Q: What does r2SCAN+U give for CuFeO(AsO4) (C2/c, monoclinic)?
A: The volume is 11.8 Å³/atom.